{"compound": "La2Si3O9", "space_group": "P6_3/m", "method": "r²SCAN", "optical dielectric constant calculated with r2SCAN": 2.98}
{"compound": "SmBiS3", "space_group": "Pnma", "method": "r²SCAN", "optical dielectric constant calculated with r2SCAN": 8.93}
{"compound": "AgCdGaTe3", "space_group": "C2221", "method": "r²SCAN", "optical dielectric constant calculated with r2SCAN": 9.05}
{"compound": "zirconium molybdate", "space_group": "C2/m", "method": "r²SCAN", "optical dielectric constant calculated with r2SCAN": 4.23}
{"compound": "Ba3AlP3", "space_group": "Cmce", "method": "r²SCAN", "optical dielectric constant calculated with r2SCAN": 7.77}
{"compound": "chalcopyrite MgSnP2", "method": "r²SCAN", "optical dielectric constant calculated with r2SCAN": 8.08}
{"compound": "SrSn3Se4", "space_group": "R-3m", "method": "r²SCAN", "optical dielectric constant calculated with r2SCAN": 14.98}
{"compound": "Sr6HfO8", "space_group": "Fm-3m", "method": "r²SCAN", "optical dielectric constant calculated with r2SCAN": 3.36}